{"formula": "zinc-blende SiSn", "xc": "DFT-PBEsol", "remark": "doubtful: it includes the strain energy of another functional's geometry", "ΔE relative to P-3m1 [meV atom⁻¹]": -94.11}
{"formula": "BiTe", "sg": "P63/mmc", "xc": "PET-MAD-S 1.6 (machine-learned potential)", "remark": "doubtful: it includes the strain energy of another functional's geometry", "ΔE relative to P-3m1 [meV atom⁻¹]": 340.3}